Computed values

crystal  symmetry  system  method  remark  result
MgRu2Ge2  P4/mbm  -  GGA-PBEsol  -  density of states within about 0.4 eV of the Fermi level 0.377 states/eV per atom
Sr2Au4CuSi3  P-4m2  Ni-on-Au substitution (site 2 of 3), 1 of 12 replaced  OFR2  -  density of states within about 0.4 eV of the Fermi level 0.374 states/eV per atom
Nb11PdSe16  Pm  -  HSE  -  density of states within about 0.4 eV of the Fermi level 0.278 states/eV per atom
K3N  P6_3/mcm  P-on-N substitution, 25% P substitution  MS-PBEl  -  density of states within about 0.4 eV of the Fermi level 0.759 states/eV per atom
Ti5S4  I4/m  Se-on-S substitution, 1 of 12 replaced  LDA  -  density of states within about 0.4 eV of the Fermi level 0.762 states/eV per atom
PdAuAg6  P-6m2  -  LDA  -  density of states within about 0.4 eV of the Fermi level 0.289 states/eV per atom
Hg4PoTe3  Pm-3m  -  GGA-PBEsol  -  density of states within about 0.4 eV of the Fermi level 0.518 states/eV per atom; energy of mixing from HgPo and HgTe in the Fm-3m structure 5.172 meV/atom
ordered Sn0.125Ge0.875  C2/m  -  SCAN  -  density of states within about 0.4 eV of the Fermi level 0.044 states/eV per atom
CaPdPtGe2  I-4m2  Ni-on-Pd substitution, 1 of 5 replaced  HSE  -  density of states within about 0.4 eV of the Fermi level 0.391 states/eV per atom
RuIrNi2Al4  R-3m  Cu-on-Ir substitution, 1 of 4 replaced  r2SCAN+SOC  -  density of states within about 0.4 eV of the Fermi level 0.431 states/eV per atom
GeSi4C2  Cm  neutral Si vacancy defect (site 4 of 8), supercell of 42 atoms  HSE  -  density of states within about 0.4 eV of the Fermi level 0.124 states/eV per atom
ThBrCl  P2_1/m  I-on-Br substitution, 1 of 8 replaced  r2SCAN+D3(BJ)  -  density of states within about 0.4 eV of the Fermi level 0.439 states/eV per atom
Sc4GeC2Bi  P-6m2  -  GGA-PBEsol  -  density of states within about 0.4 eV of the Fermi level 0.305 states/eV per atom
BaZn3Ga  I4mm  neutral native Zn interstitial, supercell of 25 atoms  GGA-PBEsol  -  density of states within about 0.4 eV of the Fermi level 0.441 states/eV per atom
Ag6Al  C2/m  Au-on-Ag substitution (next to 11 Ag and 1 Al), 1 of 24 replaced  HSE12s  -  density of states within about 0.4 eV of the Fermi level 0.235 states/eV per atom
B2 RhIn  -  Ni-on-Rh substitution, 6.25% Ni substitution  optB88-vdW  -  density of states within about 0.4 eV of the Fermi level 0.533 states/eV per atom
Ti2C  P-3m1  -  HSE  -  density of states within about 0.4 eV of the Fermi level 0.518 states/eV per atom
MgAu3Cu  C2/c  -  GGA-PBEsol  -  density of states within about 0.4 eV of the Fermi level 0.294 states/eV per atom
RuAg2Zn5  Fmmm  -  r2SCAN-L  doubtful  density of states within about 0.4 eV of the Fermi level 0.363 states/eV per atom
ZrNbTe4  P-3m1  neutral Zr vacancy, 24-atom cell  r2SCAN+D3(BJ)  -  density of states within about 0.4 eV of the Fermi level 0.633 states/eV per atom
Pt3Si  Pnma  Al-on-Si substitution, 1 of 8 replaced  HSE  -  density of states within about 0.4 eV of the Fermi level 0.215 states/eV per atom
TiAu2  I4/mmm  Mg-on-Ti substitution, 11.1% Mg substitution  r²SCAN  -  density of states within about 0.4 eV of the Fermi level 0.495 states/eV per atom; spin polarisation near the Fermi level 25.70 %; net spin moment of the cell 2.634 μB; largest spin moment on one atom 0.581 μB
Zr3Pd2NiAl3  P-62m  -  GGA-PBEsol  -  density of states within about 0.4 eV of the Fermi level 0.549 states/eV per atom
Zr6GaSb2  P-62m  -  GGA-PBEsol  -  density of states within about 0.4 eV of the Fermi level 0.499 states/eV per atom; shear modulus (Hill average) 62.81 GPa; Young's modulus (Hill average) 160.8 GPa; elastic constant C11 212.1 GPa; elastic constant C12 87.83 GPa; elastic constant C13 85.46 GPa
ordered CaPd2Sn0.5Ge1.5  P-4m2  Si-on-Ge substitution (4-fold site), 1 of 12 replaced  HSE  -  density of states within about 0.4 eV of the Fermi level 0.385 states/eV per atom
Hf3Ta2S3Se7  P3m1  I substituting for Se (site 4 of 7), 1 in 21  r2SCAN+SOC  -  density of states within about 0.4 eV of the Fermi level 0.355 states/eV per atom
TiMo6Al  C2/m  neutral Mo vacancy defect (next to 1 Al, 10 Mo and 3 Ti), supercell of 24 atoms  AM05  -  density of states within about 0.4 eV of the Fermi level 0.861 states/eV per atom
Pd9AgSn2  P4/mmm  -  r2SCAN+rVV10  -  density of states within about 0.4 eV of the Fermi level 0.707 states/eV per atom
SrPdSn3  I4mm  -  r2SCAN+SOC  -  density of states within about 0.4 eV of the Fermi level 0.301 states/eV per atom
Ti2Ni2Zn3  R-3m  Co-on-Ni substitution, 1 of 8 replaced  HSE  -  density of states within about 0.4 eV of the Fermi level 0.362 states/eV per atom
RuCo2Ni3Al6  Pmm2  neutral antisite Ru on the Co sublattice (next to 8 Al, 3 Co and 3 Ni), supercell of 24 atoms  GGA-PBEsol  -  density of states within about 0.4 eV of the Fermi level 0.394 states/eV per atom
Zr5C2N3  I4/mmm  -  BEEF-vdW  -  density of states within about 0.4 eV of the Fermi level 0.278 states/eV per atom